Task: estimate the r²SCAN result for orthorhombic Pr3Rh2Sn2 (space group Pbcm).
Answer: shear modulus 29 GPa and Young's modulus 77 GPa

Q: What does r²SCAN give for monoclinic Ni4V6O15 (space group C2/c)?
A: The formation energy is -2.18 eV per atom.